Calculated properties

compound, system, functional, Al-F distance [Å], shortest bond distance between aluminum and an aqua ligand [Å], d_max(Al–OH2) [Å]
aqueous [AlF(H₂O)₅]²⁺ ion, "octahedral, singlet", B3LYP-D4/C-PCM with no outer waters, 1.724, 1.917, 1.944